{"compound": "a-InGaZnO4 cooled at a rate of 270 × 10¹² K/s", "system": "O atom (neighbours Ga at 1.88 Å (which has 5 O), Ga at 1.92 Å (5 O), In at 2.29 Å (6 O); 2.6 Å from the defect) at interstitial H (charge -1; as H on metal; nearest metals Ga at 1.6 Å, Zn at 2.5 Å, Zn at 2.8 Å, Ga at 3.1 Å and Ga at 3.2 Å)", "method": "r2SCAN", "remark": "not checked against measurements; a learned potential made the glass; usually not the lowest form at this charge; without the cell's charged background, about 0.2 eV higher per unit of positive charge; with the core hole its sign may differ", "initial-state O 1s binding-energy shift (relative to its element's mean in the defect-free film) [eV]": -0.06, "initial-state O 1s binding-energy shift (relative to the same atom without the defect) [eV]": -0.56}